Calculated properties

## hexagonal SiC (silicon carbide) in P63mc, substitutional Zr on the Si site at the (5,3) triple Shockley stacking fault on the (0001) plane, polytype: 4H, Zhdanov order: towards the Si face, charge: 0, reference: same defect at the cubic site in bulk
r2SCAN (VASP) results
remark: not checked against measurements
relative energy of the site in a cubic-stacked layer 0.9 Å from the fault centre towards the anion-terminated face: 0.212 eV
site energy at 1.6 Å from the fault center toward the cation face (hexagonal stacking): 0.246 eV
relative energy of the site in a cubic-stacked layer 3.5 Å from the fault centre towards the anion-terminated face: 0.222 eV
site energy at 4.1 Å from the fault center toward the cation face (cubic stacking): 0.013 eV
site energy at 14.2 Å from the fault center toward the cation face (hexagonal stacking): 0.252 eV